Simulation summary

r2SCAN+rVV10 with HSE06 band edges run on cubic LaRu₂ (111)/rhombohedral TeO₃ (011̄2) interface (remark: this method failed a lab check: a barrier's change between two metals on one substrate) finished: electron barrier = -0.19 eV, hole barrier = 3.33 eV
r2SCAN with HSE06 band edges run on Mg/diamond (110) Schottky contact (remark: this method failed its lab check) finished: electron barrier = 3.94 eV, hole barrier = 1.36 eV [experimental value: Mg on C (diamond): Schottky barrier for holes = 0.94 eV ((001) face, hydrogen-terminated surface, I-V)]
r2SCAN+rVV10 with HSE06 band edges run on Pm-3m LaMg(100) on F-43m HfPdSn(100) (remark: this method failed a lab check: a barrier's change between two metals on one substrate) finished: electron barrier = 0.15 eV, hole barrier = 0.43 eV
r2SCAN with HSE06 band edges run on Hf₂Si/Si (111) Schottky contact, with segregated B (remark: this method failed its lab check) finished: electron barrier = 0.50 eV, hole barrier = 0.62 eV